First-principles data

PBE predicts that a 2D form of VTe2 (two layers, turned 180°, Te over a hollow) has a work function of 4.86 eV. PBE+D3(BJ) predicts that a 2D form of SbGaSe2Te (two layers, parallel, Se over Te) (remark: doubtful) has a work function of 4.23 eV. r²SCAN predicts that a 2D form of TaS2 has a work function of 5.11 eV. rev-vdW-DF2 predicts that a 2D form of ZrTe2 (two layers, parallel, Te over a deeper Te) has a work function of 5.11 eV. PBE+D3(BJ) predicts that a 2D form of Tl2PbGeTe2 (two layers, turned 180°, Te over Pb) (remark: doubtful) has a work function of 4.93 eV. PBE+D2 predicts that a 2D form of NbS2 (two layers, turned 180°, S over S) has a work function of 5.38 eV. LDA gives a sheet of MoSTe (two layers, parallel, Te over S) (remark: doubtful) a work function of 6.08 eV. PBE+D3(BJ) predicts that a 2D form of VSSe (two layers, turned 180°, Se over Se) (remark: doubtful) has a work function of 5.49 eV. PBEsol gives a 2D form of In2ZnS4 (two layers, turned 180°, S over a deeper S) (remark: doubtful) a work function of 6.87 eV. MS2 gives a sheet of NbNBr (two layers, turned 180°, Br over N) (remark: doubtful) a work function of 4.66 eV. rev-vdW-DF2 gives a 2D form of CoO2 (two layers, parallel, O over a deeper O) a work function of 7.93 eV. vdW-DF-cx predicts that a 2D form of TiS2 (two layers, turned 180°, S over S) has a work function of 5.91 eV. MS2 gives a 2D form of HfSTe a work function of 4.75 eV. r2SCAN+D3(BJ) gives a 2D form of Ti2Te2P (two layers, parallel, Te over Te) a work function of 5.01 eV. r²SCAN gives a 2D form of GaSb (two layers, parallel, Sb over Ga) a work function of 4.45 eV. LDA predicts that a sheet of TiSSe (two layers, turned 180°, S over Ti) has a work function of 5.70 eV. PBE+D3(BJ) gives a 2D form of Ge2P2Te (two layers, turned 180°, P over a deeper P) a work function of 4.99 eV. LDA gives a 2D form of TiSe2 (two layers, parallel, Se over Ti) a work function of 5.55 eV. LDA gives a 2D form of TaSSe (two layers, turned 180°, Se over S) (remark: doubtful) a work function of 5.97 eV. PBE+D3(BJ) predicts that a 2D form of In2Te3 (two layers, parallel, Te over a deeper Te) has a work function of 5.19 eV. LDA predicts that a 2D form of C (two layers, parallel, C over a hollow) (remark: doubtful) has a work function of 4.67 eV. LDA predicts that a 2D form of PbAl2GeI2 (two layers, parallel, I over Pb) (remark: doubtful) has a work function of 3.97 eV. LDA predicts that a 2D form of PbGeSe2Te (two layers, turned 180°, Se over Te) (remark: doubtful) has a work function of 5.95 eV. PBEsol predicts that a 2D form of HfTe2 has a work function of 4.70 eV.